First-principles data

rutile titanium dioxide (P4_2/mnm, No. 136), technetium substitutional on titanium (TcTi), charge 0, spin 3/2, about D2h symmetry, nucleus: Ti with 6 O at 1.93 to 2.00 Å, 2.98 Å from the atom with the most spin, mean of 2 alike | DFT-HSE06 (remark: hardly checked against measurements for such a metal) | smallest-magnitude principal value of the ⁴⁷Ti hyperfine tensor -2.11 MHz | principal titanium-47 hyperfine parameter of intermediate magnitude -2.40 MHz | principal titanium-47 hyperfine parameter of greatest magnitude -2.79 MHz | core spin-polarisation contribution to the ⁴⁷Ti Fermi contact term 0.15 MHz